DFT results

Calculations on monoclinic MgHgZn2Te2Se2 [C2] with HSE06 yield a direction-averaged hole mass m_h (harmonic mean) of 0.314 m_0, a G_H of 19.92 GPa, a Young's modulus E in the Hill approximation of 52.52 GPa, a maximum zone-centre phonon frequency ω_max of the modelled cell of 291.9 1/cm, an energy relative to the composition-weighted average of MgHgZn2Se4 and MgHgZn2Te4 in their I-42m forms of 9.943 meV per atom and a ν (Hill average) of 0.318.
With AM05, we obtain for monoclinic InGaS2Te [Cc] (remark: doubtful) a direction-averaged hole mass m_h (harmonic mean) of 1.924 m_0.